Calculated properties

non-crystalline InGaZnO$_4$, O atom (bonded to 1 In, 2 Ga and 1 Zn; 2.89 Å from the defect) at an O vacancy (charge 0; the missing O was bonded to 2 In, 1 Ga and 1 Zn; nearest metals In at 1.8 Å, Zn at 1.9 Å, Ga at 2.2 Å, In at 2.7 Å and Zn at 3.2 Å)
functional: r²SCAN
remark: not checked against measurements; a learned potential made the glass; with the core hole its sign may differ
initial-state O 1s core-level binding energy shift relative to the O average in the defect-free film: 0.10 eV
initial-state contribution to the O 1s binding energy shift, referenced to the same atom with no defect present: 0.21 eV